DFT results

Formula, Space group, Case, Method, Remark, Result
HfZr₂S₆, -, "Ta replacing Hf (Ta_Hf) in a sheet, site fraction 1/4", PBEsol, "doubtful: the k-mesh, or the interpolation on it, may be too coarse", total spin moment per cell 0.308 μB; largest on-site spin moment 0.025 μB
Li₂La₄AgAuO₄Se₄, "I4̄2m, tetragonal", -, vdW-DF3-opt2, -, calculated band-gap energy 1.49 eV
W₂MoTe₆, "P6̄m2, hexagonal", "Bi replacing Mo (Bi_Mo), site fraction 1/4", SCAN+rVV10, "doubtful: the moment doesn't fit the electron count, so bands are partly filled on this k-mesh", total spin moment per cell 1.222 μB; largest on-site spin moment 0.251 μB
Ir₅In₃, "Cmmm, orthorhombic", "Zn replacing In (Zn_In) (next to 2 In and 10 Ir), with 8.33% zinc", OFR2, -, density of electronic states g(E) within roughly 0.4 eV on either side of the Fermi level 0.913 states/eV per atom